When YCsTe2 (space group #166) is calculated with r²SCAN, the shear modulus μ is 17 GPa and the E is 43 GPa.
When Ti2WSi6 (space group C222) is calculated with r²SCAN, the net magnetization is 0.00 Bohr magnetons per atom.
When V2CuO5 (space group #1) is calculated with r²SCAN, the bulk modulus K is 137 GPa.
When SnWO4 (tin tungstate) (space group #14) is calculated with r²SCAN, the ε(0) is 29.7.
We ran r²SCAN on Sc10C4O7 (space group P-1) and found that its heat of formation is -2.52 eV/atom.
We ran r²SCAN on Ti13O15 (space group #223) and found that its shear modulus μ is 116 GPa and its E is 295 GPa.
We ran r²SCAN on Ni12Ta3Ti (space group #123) and found that its mean energy for a set of vacant lattice sites is 1.83 eV.
We ran r²SCAN on Pb2Zr3C2 (space group #164) and found that its net magnetization is 0.00 Bohr magnetons per atom.
When Sm9Si2As8 (space group R-3m) (element: Si) is calculated with r²SCAN, the surface energy for the energetically favored orientation and termination is 0.72 J m-2, the electron work function for the energetically most favorable surface orientation and termination is 3.90 eV and the top-view Si coverage of the most stable facet is 11 %.
When Mn4Li2KCsAs4 (space group #99) is calculated with r²SCAN, the shear modulus μ is 18 GPa and the E is 42 GPa.
We ran r2SCAN+rVV10 on MoTi4ZrO13 (space group #12) and found that its bulk modulus K is 122 GPa.
When Sr3Cd2As2Se2 (space group Pnnm) is calculated with r2SCAN+rVV10, the bulk modulus K is 47 GPa.